[r2SCAN+rVV10] clean InP(110), etch step *PH2 + *PH → *P + PH3(g) (PH3 forming from PH2 and a neighbouring PH; once the site has reacted with 3 HF), surface unit cell of 1.47 nm² (remark: the saddle covers only a later part of the step): phosphorus-hydrogen distance in the transition-state geometry, for the bond that forms = 1.80 Å, interatomic P-H distance in the activated complex (bond cleaved by the reaction) = 1.68 Å, P–In distance at the saddle point, shorter of two bonds broken by the reaction = 2.55 Å, r‡(P-In), longer of two cleaved bonds = 4.43 Å, lower bound on ν‡, the imaginary frequency at the saddle point = 733 cm^-1